DFT results

Compound & Symmetry & System & Method & Remark & Result \\
\hline
melilite-type MgBa$_{2}$Ge$_{2}$O$_{7}$(211) surface & - & - & r2SCAN+rVV10 & - & surface energy 1.17 J/m² \\
NiBaC$_{2}$ & P4/mmm, no. 123 & no spin & DFT-r2SCAN & - & formation energy -0.12 eV per atom \\
Ba2MgMoO6 & Fm-3m & neutral O vacancy & DFT-r2SCAN & unsure & change of the net moment by a vacancy 0.00 μB \\
KSi$_{2}$As$_{2}$ & Immm, no. 71 & - & r2SCAN+rVV10 & - & mean surface energy of the equilibrium shape 0.49 J/m²; share of the equilibrium shape on its main form of face 69 %; flatness of the equilibrium shape 1.21; elongation of the equilibrium shape 1.58; sphericity of the equilibrium shape 0.84; formation energy of a 5 nm particle -0.248 eV per atom \\